The neutral Na vacancy (site 2 of 2) in tetragonal Na2MnSnSe4 (I-4, tetragonal) (supercell size: 32 atoms) was studied in HSE, where its calculated widest gap near the Fermi level equals 2.105 eV, its calculated gap between filled and empty levels equals 0.000 eV, its net spin moment of the cell equals 1 μB and its largest spin moment on one atom equals 4.454 μB. Within TPSSh, chalcopyrite ZnSiP2 (I-42d, tetragonal) is found to have a calculated widest gap near the Fermi level of 1.883 eV and a calculated gap between filled and empty levels of 1.883 eV. In the lab, ZnSiP2 (I-42d) shows a band gap of 2.1 eV (chalcopyrite).